Computed values

Formula & Symmetry & Method & Remark & net spin moment [μ_B/atom] \\
\hline
Ti$_{3}$Ni & I-42m, #121 & r2SCAN & - & 0.00 \\
CuFeO(PO4) & C2/c & r²SCAN+rVV10 & - & 0.00 \\
Hf$_{3}$SnN & Cmcm, #63 & r2SCAN & - & 0.00 \\
Zr$_{4}$Ni$_{5}$Sn$_{4}$ & P-43m, #215 & PBE & - & 0.00 \\
AcSI & P2$_{1}$/c, #14 & r2SCAN & - & 0.00 \\
LuYNi$_{2}$Sn & Pmmn, #59 & r2SCAN & - & 0.00 \\
FeIn$_{2}$O$_{4}$(OH) & P3m1, #156 & r²SCAN+rVV10 & - & 0.00 \\
Dy$_{3}$PbC & Pm-3m, #221 & r²SCAN+rVV10 & 4f moments left out & 0.00 \\
PbB$_{4}$O$_{7}$ (lead tetraborate) & Pmn2$_{1}$, #31 & HSE06 & - & 0.00 \\
MgCrVO$_{4}$ & Imma, #74 & r²SCAN+U & - & 0.14 \\
S2O3Cl3 & P1 & r²SCAN+D4 & - & 0.00 \\
Cs$_{3}$ZnCl$_{5}$ & I4/mcm, #140 & PBE & - & 0.00 \\